Crystal	Symmetry	Method	Volume [Å³ per atom]
Pb5Se3Te2	Immm	PET-OMat-S (machine-learned potential)	32.2
Mg5In2Sn2	#12	r²SCAN	24.1
Ga4BP4Sb	#160	r²SCAN	20.1
TaNbSnO6	C2	r2SCAN+D3(BJ)	12.8